First-principles data

Calculations on Ni2CoTe2 [Ibam] with r²SCAN yield a formation energy of -0.02 eV per atom.
Calculations on Bi2ZnZrO6 [R3] with r²SCAN yield a formation energy of -2.02 eV per atom.
Calculations on WNi6Rh [I4/mmm] with r²SCAN yield a formation energy of 0.00 eV per atom.
Calculations on CaScPt [P4/nmm] with r²SCAN yield a formation energy of -0.93 eV per atom.
With r²SCAN, we obtain for Sr3Pd4Si4 [Immm] a formation energy of -0.77 eV per atom.
Calculations on TiIrTe4 [P2/m] with r2SCAN+rVV10 yield a formation energy of -0.49 eV per atom.
Calculations on Mg8Sn2Si [C2/m] with r²SCAN yield a formation energy of -0.05 eV per atom.
Calculations on CsCaHF2 [P4/mmm] with r²SCAN yield a formation energy of -2.66 eV per atom.
With r²SCAN, we obtain for La5Mg4Cu [P4/mmm] a formation energy of -0.11 eV per atom.
With r2SCAN+rVV10, we obtain for Tl3Er3US8 [R-3m] a formation energy of -1.72 eV per atom.
With r2SCAN+rVV10, we obtain for RbLi2TaSe4 [Ama2] a formation energy of -1.22 eV per atom.
With r2SCAN+rVV10, we obtain for AgAuSnSe4 [Imma] a formation energy of -0.17 eV per atom.
Calculations on Ca3Au4Sb2 [C2/m] with r²SCAN yield a formation energy of -0.85 eV per atom.
Calculations on LaEuAu2 [P21/m] with r²SCAN yield a formation energy of -0.88 eV per atom.
Calculations on Tl3In3USe8 [R-3m] with r2SCAN+rVV10 yield a formation energy of -0.79 eV per atom.
Calculations on C10H12CoN2O8S2 [C2/c] with r2SCAN+rVV10 yield a formation energy of -0.52 eV per atom.